Relaxed structures from a DFT study of O on C's site next to S on C's site in C (Fd-3m)

They can include metastable forms and reference structures, such as a clean host or a free molecule. Learned potentials proposed many of the starting structures, and made any amorphous part.

A periodic cell (C254OS, charge +2), relaxed in HSE06:
256
Lattice="-7.0913 7.0913 7.0913 7.0913 -7.0913 7.0913 7.0913 7.0913 -7.0913" pbc="T T T"
C 6.201 6.202 -6.197
C 7.082 5.323 -5.316
C 5.316 7.091 -5.313
C 6.199 4.433 -4.43
C 4.43 6.204 -4.429
C 3.547 3.546 -3.543
C 7.084 3.548 -3.545
C 5.316 5.32 -3.543
C 3.545 7.092 -3.545
C 2.666 2.661 -2.655
C 6.203 2.66 -2.66
C 4.432 4.434 -2.657
C 7.97 4.438 -2.662
C 2.661 6.208 -2.659
C 6.202 6.207 -2.658
C 4.431 7.979 -2.661
C 3.55 1.775 -1.772
C 7.091 1.775 -1.775
C 1.785 3.548 -1.764
C 5.318 3.546 -1.773
C 8.865 3.552 -1.778
C 3.546 5.322 -1.77
C 7.088 5.32 -1.772
C 5.316 7.093 -1.773
C 3.542 8.864 -1.779
C 10.624 1.765 -1.747
C 2.667 0.89 -0.883
C 6.205 0.889 -0.889
C 9.737 0.88 -0.87
C 0.92 2.66 -0.853
C 4.435 2.661 -0.886
C 7.98 2.657 -0.891
C 2.665 4.436 -0.881
C 6.205 4.43 -0.889
C 0.888 6.208 -0.884
C 4.434 6.209 -0.884
C 2.653 7.981 -0.894
C 0.005 -0.006 0.014
C 3.548 0.009 -0.004
C 7.091 0.003 -0.001
C 10.635 -0.008 0.013
C 1.79 1.775 0.018
C 5.32 1.775 -0.001
C 8.859 1.772 0.006
C 0.008 3.548 0.013
C 3.549 3.547 0.003
C 7.093 3.545 -0.004
C 1.774 5.321 0.002
C 5.319 5.313 -0.004
C 3.539 7.097 0.002
C 1.742 8.865 -0.031
C 2.601 9.76 0.829
C 2.651 -0.871 0.879
C 6.201 -0.879 0.881
C 9.746 -0.891 0.893
C 0.889 0.89 0.894
C 4.433 0.891 0.886
C 7.974 0.886 0.889
C 11.521 0.883 0.894
C -0.883 2.661 0.894
C 2.668 2.661 0.896
C 6.207 2.658 0.885
C 9.751 2.656 0.888
C 0.891 4.436 0.893
C 4.435 4.431 0.887
C 7.982 4.425 0.882
C -0.886 6.208 0.889
C 2.661 6.208 0.889
C 6.21 6.189 0.873
C 0.878 7.981 0.881
C 4.441 7.998 0.891
C 0.87 11.531 0.879
C 3.462 8.88 1.69
C 10.636 -1.776 1.777
C 3.533 -1.743 1.761
C 1.768 0.009 1.775
C 5.318 0.006 1.77
C 8.86 -0.003 1.774
C 0 1.775 1.778
C 3.549 1.776 1.777
C 7.09 1.772 1.773
C 10.636 1.771 1.775
C -1.771 3.546 1.775
C 1.776 3.547 1.777
C 5.32 3.543 1.772
C 8.867 3.541 1.772
C 0.002 5.322 1.774
C 3.546 5.316 1.774
C 7.099 5.306 1.771
C -1.773 7.092 1.773
C 1.774 7.097 1.767
C 5.326 7.065 1.761
C -0.007 8.864 1.77
C -1.776 10.633 1.777
C 1.742 10.649 1.761
C 6.184 -2.663 2.669
C 9.751 -2.66 2.663
C 2.601 -2.602 2.65
C 0.869 -0.87 2.659
C 4.426 -0.874 2.654
C 7.973 -0.889 2.662
C -0.891 0.89 2.662
C 2.658 0.891 2.661
C 6.204 0.888 2.658
C 9.748 0.884 2.66
C -2.658 2.658 2.66
C 0.887 2.661 2.662
C 4.433 2.659 2.661
C 7.978 2.656 2.658
C -0.885 4.434 2.66
C 2.659 4.431 2.663
C 6.208 4.424 2.658
C -2.657 6.204 2.658
C 0.888 6.209 2.662
C 4.436 6.193 2.664
C -0.889 7.979 2.658
C 2.663 7.998 2.669
C -2.659 9.749 2.661
C 0.874 9.756 2.654
C 3.462 -3.462 3.53
C 5.313 -1.764 3.541
C 8.869 -1.768 3.547
C 1.742 -1.742 3.545
C -0.009 0.009 3.547
C 3.542 0.006 3.546
C 7.089 0 3.544
C -1.775 1.774 3.546
C 1.771 1.775 3.548
C 5.317 1.773 3.545
C 8.862 1.771 3.544
C -3.542 3.541 3.543
C -0.001 3.546 3.546
C 3.545 3.543 3.548
C 7.091 3.541 3.544
C -1.771 5.32 3.544
C 1.768 5.313 3.547
C 5.322 5.306 3.55
C -3.541 7.091 3.544
C 0 7.093 3.544
C -1.773 8.865 3.545
C 1.763 8.869 3.541
C 7.117 -3.534 3.554
C 3.533 7.065 3.554
C 4.441 -2.663 4.412
C 7.993 -2.646 4.438
C 2.653 -0.879 4.429
C 6.205 -0.884 4.432
C 0.884 0.889 4.433
C 4.431 0.888 4.431
C 7.975 0.886 4.429
C -0.888 2.66 4.431
C 2.657 2.658 4.435
C 6.2 2.656 4.428
C 9.749 2.658 4.427
C -2.658 4.433 4.427
C 0.883 4.43 4.433
C 4.43 4.424 4.436
C 7.98 4.424 4.429
C -4.425 6.202 4.429
C -0.886 6.207 4.429
C 2.646 6.189 4.438
C 6.214 6.179 4.442
C -2.657 7.982 4.428
C 0.883 7.978 4.432
C 2.663 9.741 4.412
C 6.326 -4.378 4.554
C 4.378 7.856 4.554
C 5.326 -3.534 5.345
C 3.539 -1.775 5.313
C 7.094 -1.767 5.321
C 1.771 0.003 5.319
C 5.316 0 5.317
C 8.863 0 5.315
C -0.003 1.775 5.319
C 3.545 1.772 5.318
C 7.082 1.771 5.31
C -1.773 3.548 5.312
C 1.768 3.545 5.321
C 5.316 3.541 5.319
C 8.859 3.543 5.31
C -3.544 5.323 5.31
C 0 5.32 5.315
C 3.543 5.306 5.327
C 7.097 5.305 5.325
C -5.306 7.085 5.325
C -1.772 7.1 5.31
C 1.767 7.088 5.321
C 7.148 -5.326 5.376
C 5.326 7.034 5.376
C 6.214 -6.215 6.231
C 4.436 -4.436 6.217
C 2.661 -2.662 6.202
C 6.21 -2.646 6.221
C 0.888 -0.888 6.202
C 4.434 -0.889 6.2
C -0.887 0.886 6.203
C 2.661 0.886 6.202
C 6.202 0.886 6.203
C -2.665 2.665 6.193
C 0.881 2.657 6.207
C 4.43 2.656 6.206
C 7.96 2.66 6.188
C -4.44 4.44 6.189
C -0.89 4.438 6.198
C 2.654 4.425 6.21
C 6.201 4.424 6.208
C -6.204 6.203 6.207
C -2.66 6.222 6.188
C 0.882 6.203 6.207
C 4.431 6.171 6.239
C 5.322 -5.323 7.104
C 3.546 -3.546 7.094
C 1.774 -1.775 7.089
C 5.319 -1.768 7.097
C 0.002 -0.003 7.086
C 3.546 -0.003 7.088
C 7.088 0 7.09
C -1.778 1.778 7.083
C 1.778 1.772 7.087
C 5.316 1.771 7.09
C 3.544 3.541 7.095
C 7.082 3.543 7.087
C -3.559 3.558 7.062
C -0.006 3.552 7.093
C -5.322 5.322 7.088
C -1.774 5.349 7.061
C 1.77 5.316 7.093
C 5.316 5.301 7.109
C -2.669 4.49 7.92
C 4.435 -2.66 7.979
C 2.665 -0.891 7.974
C 0.902 0.88 7.965
C 4.432 0.884 7.976
C -0.907 2.65 7.982
C 2.66 2.656 7.978
C 6.199 2.658 7.977
C 0.882 4.43 7.98
C 4.43 4.422 7.988
C -1.789 3.629 8.781
C 3.549 -1.776 8.863
C 1.785 -0.008 8.862
C 0.025 1.765 8.852
C 3.547 1.771 8.864
C 1.775 3.545 8.865
C -0.006 5.317 8.858
O -2.975 2.974 9.436
C 2.668 -2.669 9.749
C 0.92 -0.92 9.75
C -0.765 0.765 9.697
C 2.666 0.883 9.749
C 0.898 2.655 9.755
C 1.79 -1.791 10.635
C 0.057 -0.057 10.645
C 1.785 1.769 10.641
S -1.724 1.724 10.686
C 0.912 0.877 11.533

A periodic cell (C254OS, charge +1, net moment 1 μB), relaxed in r2SCAN:
256
Lattice="-7.1195 7.1195 7.1195 7.1195 -7.1195 7.1195 7.1195 7.1195 -7.1195" pbc="T T T"
C 7.12 5.321 -5.322
C 5.342 7.113 -5.336
C 6.228 4.441 -4.44
C 4.449 6.23 -4.447
C 8.006 6.228 -4.443
C 6.229 8.008 -4.45
C 7.115 3.557 -3.553
C 5.337 5.338 -3.557
C 3.563 7.125 -3.56
C 7.116 7.121 -3.558
C 6.226 2.669 -2.669
C 4.445 4.448 -2.671
C 8 4.454 -2.664
C 2.673 6.24 -2.672
C 6.226 6.23 -2.669
C 4.451 8.011 -2.671
C 2.674 9.789 -2.67
C 9.757 2.68 -2.637
C 7.115 1.783 -1.781
C 10.663 1.785 -1.769
C 5.335 3.559 -1.782
C 8.878 3.569 -1.762
C 3.554 5.337 -1.786
C 7.113 5.342 -1.779
C 1.781 7.127 -1.781
C 5.337 7.118 -1.782
C 3.562 8.899 -1.781
C 1.785 10.674 -1.776
C 6.228 0.898 -0.896
C 9.775 0.887 -0.873
C 4.446 2.67 -0.892
C 7.999 2.673 -0.882
C 2.658 4.446 -0.896
C 6.225 4.446 -0.893
C 0.889 6.242 -0.89
C 4.446 6.222 -0.897
C 2.672 8.009 -0.892
C 0.894 9.789 -0.885
C 2.679 11.557 -0.884
C 0.904 13.316 -0.875
C 3.567 -0.004 0.004
C 7.119 0.018 -0.012
C 10.679 -0.002 0.003
C 1.78 1.765 0.001
C 5.337 1.785 -0.003
C 8.894 1.786 0.005
C 3.552 3.557 -0.005
C 7.113 3.56 0.002
C 1.773 5.338 -0.006
C 5.336 5.331 -0.008
C -0.002 7.127 0.002
C 3.558 7.106 -0.012
C 1.783 8.895 0.004
C 0.003 10.674 0.006
C 1.789 12.44 0.01
C 0.009 14.18 0.05
C 2.673 -0.895 0.894
C 6.234 -0.858 0.869
C 9.791 -0.887 0.892
C 0.893 0.874 0.903
C 4.45 0.898 0.887
C 8.008 0.9 0.89
C 11.573 0.889 0.887
C 2.665 2.667 0.886
C 6.226 2.673 0.889
C 9.793 2.672 0.887
C 0.883 4.446 0.879
C 4.445 4.447 0.886
C 8.009 4.446 0.889
C -0.893 6.24 0.894
C 2.666 6.223 0.887
C 6.234 6.21 0.874
C 0.888 8.009 0.893
C 4.45 7.985 0.872
C -0.891 9.789 0.895
C 2.682 9.786 0.903
C 0.895 11.557 0.9
C -0.886 13.317 0.917
C 7.137 -1.717 1.743
C 3.565 -1.776 1.786
C 10.679 -1.779 1.782
C 1.784 -0.004 1.788
C 5.339 0.02 1.772
C 8.906 0.015 1.778
C 0.001 1.776 1.78
C 3.556 1.784 1.777
C 7.118 1.788 1.779
C 10.685 1.783 1.777
C 1.774 3.557 1.773
C 5.336 3.56 1.778
C 8.903 3.56 1.778
C -0.007 5.337 1.775
C 3.557 5.337 1.778
C 7.121 5.329 1.776
C -1.781 7.125 1.784
C 1.767 7.106 1.779
C 5.347 7.103 1.766
C 3.534 8.824 1.755
C -0.002 8.899 1.783
C -1.782 10.676 1.786
C 1.785 10.671 1.791
C 6.261 -2.56 2.606
C 2.665 -2.664 2.675
C 9.787 -2.665 2.672
C 4.442 -0.86 2.663
C 8.02 -0.861 2.662
C 2.666 0.898 2.671
C 6.229 0.903 2.668
C 9.795 0.898 2.667
C -2.666 2.669 2.667
C 0.887 2.67 2.667
C 4.447 2.673 2.668
C 8.012 2.673 2.669
C -0.892 4.448 2.666
C 2.666 4.447 2.666
C 6.229 4.445 2.668
C -2.668 6.23 2.67
C 0.882 6.222 2.667
C 4.453 6.222 2.673
C 8.019 6.209 2.663
C -0.892 8.011 2.672
C 2.651 7.985 2.671
C -2.674 9.789 2.674
C 0.888 9.787 2.676
C 7.115 -3.423 3.497
C 5.324 -1.72 3.545
C 10.675 -3.56 3.561
C 3.501 -3.49 3.648
C 1.77 -1.769 3.569
C 8.907 -1.757 3.557
C 3.551 0.02 3.56
C 7.122 0.02 3.556
C -1.779 1.78 3.558
C 1.776 1.785 3.558
C 5.338 1.788 3.559
C 8.903 1.785 3.559
C -3.554 3.556 3.558
C -0.003 3.559 3.556
C 3.557 3.559 3.557
C 7.121 3.559 3.56
C -1.778 5.338 3.558
C 1.771 5.331 3.557
C 5.339 5.333 3.56
C 8.909 5.325 3.561
C -3.556 7.113 3.563
C -0.003 7.118 3.558
C 3.545 7.103 3.568
C 7.13 7.097 3.552
C -1.782 8.899 3.562
C 1.772 8.9 3.563
C 5.999 -4.054 4.22
C 8.01 -2.63 4.441
C 6.227 -0.86 4.447
C 0.883 0.898 4.449
C 4.447 0.903 4.45
C 8.012 0.9 4.449
C -0.889 2.669 4.447
C 2.669 2.673 4.447
C -2.661 4.441 4.449
C 0.886 4.446 4.446
C 4.448 4.445 4.45
C -0.89 6.23 4.447
C 6.225 6.22 4.446
C -2.67 8.008 4.449
C 9.784 -4.452 4.45
C 4.385 -2.56 4.482
C 2.648 -0.858 4.455
C 6.23 2.673 4.451
C 8.013 4.443 4.451
C -4.423 6.197 4.454
C 2.653 6.21 4.455
C 4.339 7.939 4.52
C 0.886 8.009 4.451
C 8.882 -3.565 5.324
C 5.276 -3.422 5.336
C 7.118 -1.751 5.339
C 1.767 0.018 5.34
C 5.335 0.02 5.343
C -0.002 1.783 5.336
C 3.558 1.788 5.339
C 7.121 1.785 5.342
C -1.774 3.557 5.336
C 1.781 3.56 5.334
C 5.339 3.559 5.342
C -3.543 5.321 5.341
C 0 5.342 5.334
C 3.555 5.329 5.342
C 7.122 5.33 5.343
C -5.29 7.06 5.349
C -1.779 7.121 5.337
C 1.775 7.118 5.341
C -3.561 8.896 5.341
C 3.522 -1.717 5.357
C 5.331 7.097 5.351
C 7.996 -4.468 6.217
C 4.461 -4.44 6.209
C 2.66 -2.655 6.237
C 6.22 -2.629 6.231
C 0.887 -0.886 6.228
C 4.441 -0.861 6.241
C -0.889 0.889 6.226
C 2.669 0.9 6.229
C 6.228 0.9 6.233
C -2.665 2.668 6.228
C 0.897 2.673 6.22
C 4.448 2.673 6.233
C 2.668 4.446 6.23
C 6.23 4.443 6.234
C -0.885 4.454 6.221
C -2.664 6.228 6.227
C 0.888 6.233 6.227
C 4.442 6.209 6.24
C -4.438 7.994 6.233
C 6.257 7.915 6.309
C 5.359 -5.347 7.114
C 3.564 -3.554 7.116
C 7.103 -3.565 7.103
C 1.775 -1.774 7.125
C 5.336 -1.757 7.128
C 0 -0.001 7.115
C 3.557 0.015 7.127
C -1.777 1.781 7.113
C 1.785 1.786 7.115
C 5.338 1.785 7.124
C -3.549 3.552 7.125
C 0.018 3.569 7.099
C 3.557 3.56 7.124
C 1.785 5.345 7.115
C 5.34 5.325 7.13
C -1.771 5.351 7.11
C 6.229 -4.452 8.005
C 4.452 -2.665 8.008
C 2.671 -0.886 8.012
C 0.906 0.887 7.996
C 4.446 0.898 8.016
C -0.858 2.68 7.978
C 2.666 2.672 8.014
C 4.447 4.444 8.016
C -2.666 4.456 8.005
C 0.896 4.464 8.001
C -1.692 3.63 8.842
C 5.34 -3.56 8.896
C 3.561 -1.779 8.9
C 1.782 -0.002 8.9
C 0.01 1.785 8.884
C 3.556 1.783 8.906
C 1.776 3.566 8.904
C -0.822 0.82 9.68
C 2.675 -2.675 9.787
C 2.666 0.889 9.794
C 0.868 2.68 9.802
S -2.417 2.509 10.042
C 1.774 1.773 10.7
C 0.969 0.796 11.598
O -0.829 1.865 11.632
C 0.099 1.571 12.559

A periodic cell (C254OS, charge +1, net moment 1 μB), relaxed in HSE06:
256
Lattice="-7.0913 7.0913 7.0913 7.0913 -7.0913 7.0913 7.0913 7.0913 -7.0913" pbc="T T T"
C 6.205 6.198 -6.196
C 7.091 5.316 -5.315
C 5.318 7.087 -5.313
C 4.43 6.2 -4.431
C 3.546 3.544 -3.545
C 7.091 3.546 -3.544
C 5.318 5.315 -3.547
C 2.662 2.66 -2.656
C 6.205 2.66 -2.659
C 4.432 4.429 -2.661
C 7.97 4.434 -2.653
C 6.203 6.203 -2.664
C 4.43 7.975 -2.669
C 9.733 2.668 -2.622
C 3.548 1.774 -1.772
C 7.091 1.776 -1.771
C 1.781 3.546 -1.765
C 5.318 3.544 -1.774
C 3.546 5.314 -1.78
C 7.087 5.318 -1.772
C 5.318 7.087 -1.785
C 3.541 8.862 -1.79
C 10.61 1.767 -1.722
C 8.839 3.546 -1.739
C 2.664 0.888 -0.882
C 6.204 0.889 -0.889
C 9.733 0.88 -0.857
C 0.916 2.66 -0.851
C 4.433 2.66 -0.886
C 7.962 2.659 -0.868
C 2.664 4.434 -0.885
C 6.202 4.429 -0.887
C 0.887 6.207 -0.886
C 4.432 6.198 -0.901
C 2.651 7.975 -0.908
C 0.006 -0.007 0.015
C 3.548 0.002 -0.004
C 7.089 0.001 0
C 10.632 -0.01 0.019
C 1.789 1.773 0.018
C 5.318 1.773 0
C 8.851 1.771 0.017
C 3.548 3.546 0.002
C 7.082 3.544 0.009
C 0.009 3.55 0.019
C 1.774 5.321 0.001
C 5.316 5.313 -0.007
C 3.544 7.08 -0.027
C 1.738 8.864 -0.045
C 4.437 7.964 0.833
C 2.603 9.748 0.8
C 9.744 -0.894 0.895
C 0.892 0.885 0.896
C 4.432 0.886 0.886
C 7.969 0.883 0.894
C 11.521 0.881 0.898
C -0.882 2.661 0.898
C 2.669 2.66 0.896
C 6.199 2.658 0.891
C 9.746 2.657 0.896
C 0.893 4.438 0.895
C 4.433 4.432 0.886
C 7.975 4.43 0.89
C -0.884 6.213 0.894
C 2.664 6.209 0.881
C 6.207 6.194 0.873
C 0.883 7.984 0.877
C -0.887 9.75 0.886
C 0.886 11.523 0.885
C 3.518 8.876 1.608
C 1.774 -0.001 1.776
C 5.316 -0.002 1.771
C 8.854 -0.008 1.776
C 0.003 1.772 1.779
C 3.549 1.772 1.777
C 7.084 1.77 1.776
C 10.633 1.77 1.778
C -1.77 3.548 1.778
C 1.778 3.547 1.777
C 5.315 3.544 1.775
C 8.861 3.544 1.776
C 0.007 5.328 1.776
C 3.546 5.319 1.771
C 7.092 5.313 1.773
C -1.771 7.097 1.776
C 1.788 7.109 1.765
C 5.316 7.075 1.75
C 0.001 8.866 1.771
C -1.773 10.632 1.777
C 1.772 10.632 1.767
C 2.646 -2.646 2.676
C 0.878 -0.879 2.662
C 4.428 -0.889 2.657
C 7.964 -0.897 2.659
C -0.888 0.887 2.661
C 2.661 0.885 2.66
C 6.199 0.883 2.659
C 9.744 0.881 2.66
C -2.66 2.659 2.66
C 0.89 2.66 2.661
C 4.431 2.658 2.661
C 7.973 2.657 2.659
C -0.882 4.438 2.66
C 2.662 4.433 2.661
C 6.203 4.429 2.659
C -2.657 6.209 2.659
C 0.897 6.217 2.659
C 4.434 6.2 2.661
C -0.884 7.983 2.659
C 2.691 8.018 2.657
C -2.659 9.75 2.661
C 0.888 9.754 2.657
C -0.886 11.521 2.66
C 1.754 -1.754 3.546
C 5.301 -1.784 3.547
C 8.864 -1.773 3.544
C -0.004 0.003 3.544
C 3.544 -0.001 3.547
C 7.083 -0.007 3.543
C 10.634 -0.003 3.542
C -1.774 1.773 3.541
C 1.776 1.772 3.544
C 5.314 1.771 3.544
C 8.858 1.769 3.541
C 0.003 3.547 3.542
C 3.547 3.545 3.546
C 7.086 3.543 3.543
C -1.77 5.324 3.541
C 1.772 5.318 3.544
C 5.319 5.312 3.549
C -3.544 7.095 3.543
C 0.006 7.099 3.543
C -1.772 8.868 3.544
C 1.783 8.881 3.547
C 7.106 -3.537 3.553
C 3.536 7.076 3.553
C 3.4 -3.401 3.727
C 7.986 -2.649 4.437
C 2.657 -0.88 4.438
C 6.199 -0.893 4.432
C 9.749 -0.888 4.427
C 0.888 0.887 4.428
C 4.43 0.885 4.432
C 7.97 0.882 4.425
C -0.885 2.66 4.423
C 2.662 2.659 4.43
C 6.197 2.656 4.426
C 9.745 2.658 4.421
C -2.659 4.436 4.421
C 0.888 4.433 4.427
C 4.43 4.428 4.435
C 7.975 4.429 4.425
C -0.883 6.212 4.425
C 2.649 6.195 4.437
C 6.206 6.19 4.442
C -2.657 7.984 4.426
C 0.892 7.983 4.432
C 4.423 -2.642 4.469
C 6.314 -4.372 4.564
C 4.371 7.868 4.564
C 7.09 -1.769 5.324
C 1.772 0.003 5.319
C 5.315 0 5.321
C 8.86 -0.004 5.308
C 0.004 1.773 5.306
C 3.546 1.772 5.318
C 7.079 1.771 5.306
C -1.771 3.549 5.301
C 1.776 3.545 5.312
C 5.316 3.542 5.319
C 8.855 3.546 5.302
C -3.546 5.327 5.302
C 0.003 5.322 5.308
C 3.544 5.31 5.326
C 7.093 5.311 5.323
C -5.311 7.088 5.323
C -1.772 7.103 5.306
C 1.768 7.091 5.324
C 7.14 -5.321 5.378
C 5.324 -3.52 5.369
C 3.544 -1.749 5.352
C 5.321 7.042 5.378
C 6.212 -6.213 6.235
C 4.433 -4.433 6.233
C 2.654 -2.655 6.223
C 6.21 -2.642 6.234
C 0.887 -0.888 6.203
C 4.431 -0.872 6.223
C -0.882 0.881 6.183
C 2.661 0.889 6.204
C 6.202 0.887 6.202
C -2.663 2.662 6.175
C 0.893 2.659 6.19
C 4.431 2.657 6.206
C 7.957 2.658 6.18
C -4.441 4.44 6.177
C -0.885 4.44 6.183
C 2.656 4.427 6.207
C 6.203 4.426 6.209
C -6.204 6.203 6.208
C -2.659 6.224 6.18
C 0.883 6.204 6.205
C 4.43 6.174 6.241
C -1.767 1.766 7.049
C -3.561 3.56 7.037
C -1.773 5.352 7.046
C 5.321 -5.322 7.111
C 3.542 -3.543 7.107
C 1.77 -1.77 7.1
C 5.319 -1.761 7.109
C 0.001 -0.002 7.082
C 3.546 0.009 7.1
C 7.09 0.001 7.091
C 1.777 1.774 7.084
C 5.318 1.773 7.092
C 0.011 3.547 7.064
C 3.545 3.542 7.094
C 7.088 3.543 7.088
C -5.318 5.317 7.087
C 1.769 5.316 7.092
C 5.317 5.301 7.11
C -0.874 2.653 7.924
C -2.657 4.487 7.892
C 4.433 -2.656 7.987
C 2.661 -0.884 7.981
C 0.896 0.884 7.964
C 4.432 0.892 7.982
C 2.659 2.658 7.977
C 0.881 4.426 7.973
C 4.431 4.422 7.987
C -4.432 6.204 7.976
C -0.893 6.207 7.968
C -1.785 3.572 8.699
C 0.016 1.774 8.841
C 3.546 -1.771 8.868
C 1.778 -0.001 8.864
C 3.546 1.775 8.866
C 1.771 3.545 8.863
C -3.541 5.319 8.858
C -0.019 5.303 8.857
C 3.543 5.312 8.868
O -2.847 2.846 9.2
C 2.662 -2.662 9.75
C -0.809 0.808 9.699
C 2.662 0.888 9.75
C -0.927 4.4 9.748
C 0.903 -0.904 9.75
C 0.89 2.656 9.752
C 2.657 4.429 9.752
C 3.546 -3.547 10.632
C 1.78 -1.78 10.634
C 0.03 -0.031 10.642
C 1.778 1.772 10.64
S -1.792 1.791 10.7
C 2.662 -0.884 11.517
C 0.901 0.884 11.533
